DFT results

pristine Ru(0001), tricarbonyl(trimethylenemethane)ruthenium adsorbed on a full inhibitor layer of phenylphosphonic acid (bound by PhPO3H2 → PC6H6O3* + ½ H2; 1.9 per nm²), 1.57 nm² cell | r2SCAN+rVV10 | minimum O(molecule)–H(inhibitor) distance: 2.49 angstrom | Bader net charge of the adsorbate: -0.02 e
clean TiN(100), dicarbonyl(cyclopentadienyl)(ethyl)ruthenium adsorbed on a full inhibitor layer of aniline (bound by aniline → C6H6N* + ½ H2; 4.5 per nm²), less one molecule per cell,, 1.78 nm² cell | r2SCAN+rVV10 | minimum O(molecule)–H(inhibitor) distance: 2.14 angstrom | shortest O–Ti distance between the molecule and the surface (O in the molecule, Ti in the surface): 2.25 angstrom | height of the precursor's Ru relative to the undisturbed layer's topmost non-H atom: -1.2 angstrom | Bader net charge of the adsorbate: -0.09 e
bare Mo(110), Si(NCO)4 adsorbed on a full inhibitor layer of (dimethylamino)trimethylsilane (bound by SiMe3(NMe2) → SiC5H14N* + ½ H2; 2.0 per nm²), 1.54 nm² cell | r2SCAN+rVV10 (remark: it binds more strongly between the inhibitors) | minimum O(molecule)–H(inhibitor) distance: 2.52 angstrom | height of the precursor's Si relative to the undisturbed layer's topmost non-H atom: 1.5 angstrom | Bader net charge of the adsorbate: -0.03 e
bare W(110), Mo(CO)6 adsorbed on a full inhibitor layer of 1-octanethiol (bound by OctSH → C8H17S* + ½ H2; 6.1 per nm²), less one molecule per cell,, 1.48 nm² cell | r2SCAN+rVV10 | minimum O(molecule)–H(inhibitor) distance: 2.63 angstrom | height of the precursor's Mo relative to the undisturbed layer's topmost non-H atom: 2.5 angstrom | Bader net charge of the adsorbate: -0.07 e
pristine Pt(111), MoO2Cl2 adsorbed on a full inhibitor layer of butylphosphonic acid (bound by BuPO3H2 → PC4H10O3* + ½ H2; 4.8 per nm²), 1.67 nm² cell | r2SCAN+rVV10 | minimum O(molecule)–H(inhibitor) distance: 1.61 angstrom | minimum Mo(molecule)–O(inhibitor) distance: 2.15 angstrom | height of the precursor's Mo relative to the undisturbed layer's topmost non-H atom: 1.2 angstrom | Bader net charge of the adsorbate: -0.07 e